Simulation summary

Calculations on the Mo-O pair (Mo on Ru's site and interstitial O) in Ru (P63/mmc) (96-site supercell, 3.12 Å apart, sharing 2 host neighbours, O beside 4 Ru) with r2SCAN meta-GGA yield a change in total relaxation volume on association of the two defects of -0.1 Å^3, a maximum host-atom displacement of 0.38 Å, a Mo Bader charge of 0.80 e, a shortest molybdenum-ruthenium distance of 2.62 Å, a displacement of Mo from the ideal lattice site of 0.03 Å and an O Bader charge of -0.96 e.
With r2SCAN meta-GGA, we obtain for the Cu_Rh + C_i defect complex in Rh (Fm-3m) (108-site supercell, pair separation 2.01 Å, 4 common host neighbors, C coordinated by 5 Rh) a change in total relaxation volume on association of the two defects of -0.4 Å^3, a maximum host-atom displacement of 0.10 Å, a Cu Bader charge of 0.33 e, a shortest copper-rhodium distance of 2.64 Å, a displacement of Cu from the ideal lattice site of 0.08 Å and a C Bader charge of -0.59 e.
Calculations on the O-O pair (O off-centre on a vacant Ni site) in NiSi (Pnma) (MnP type structure, 96-site supercell, 2.24 Å apart, on lattice sites 3.85 Å apart, sharing 2 host neighbours, each O beside 3 Si) with r2SCAN meta-GGA yield a change in total relaxation volume on association of the two defects of -2.0 Å^3, a maximum host-atom displacement of 0.37 Å, an O Bader charge of -1.70 e, a shortest oxygen-silicon distance of 1.75 Å and a displacement of O from the ideal lattice site of 1.13 Å.
With r2SCAN meta-GGA, we obtain for a pair of substitutional Si and Cl atoms on the Mo sublattice of Mo (Im-3m) (108-site supercell, r = 3.58 Å, lattice-site spacing 3.15 Å, no neighbours of the host in common) a change in total relaxation volume on association of the two defects of 0.5 Å^3, a maximum host-atom displacement of 0.09 Å, a Si Bader charge of -0.58 e, a shortest silicon-molybdenum distance of 2.74 Å, a displacement of Si from the ideal lattice site of 0.01 Å and a Cl Bader charge of -0.79 e.
With r2SCAN meta-GGA, we obtain for a pair of substitutional Co and S atoms on the Cu sublattice of Cu (Fm-3m) (separated by 4.39 Å, their lattice sites by 4.37 Å, 2 host atoms adjacent to both, 108-site supercell) a change in total relaxation volume on association of the two defects of -0.3 Å^3, a maximum host-atom displacement of 0.04 Å, a Co Bader charge of 0.20 e, a shortest cobalt-copper distance of 2.52 Å, a displacement of Co from the ideal lattice site of 0.00 Å and a S Bader charge of -0.75 e.
With r2SCAN meta-GGA, we obtain for the Mn_Ir + H_i defect complex in Ir (Fm-3m) (cell with 108 lattice sites, defect–defect distance 4.30 Å, 1 bridging host atom, H 6-fold coordinated to Ir) a change in total relaxation volume on association of the two defects of 0.0 Å^3, a maximum host-atom displacement of 0.06 Å, a Mn Bader charge of 0.99 e, a shortest manganese-iridium distance of 2.68 Å, a displacement of Mn from the ideal lattice site of 0.00 Å and a H Bader charge of 0.00 e.
Calculations on the Ru_Cu + O_i defect complex in CuAl2 (I4/mcm) (θ phase, supercell of 96 sites, pair separation 3.82 Å, 1 common host neighbour, O coordinated by 4 Al) with r2SCAN meta-GGA yield a change in total relaxation volume on association of the two defects of -0.2 Å^3, a maximum host-atom displacement of 0.21 Å, a Ru Bader charge of -3.90 e, a shortest ruthenium-aluminum distance of 2.49 Å, a displacement of Ru from the ideal lattice site of 0.03 Å and an O Bader charge of -1.82 e.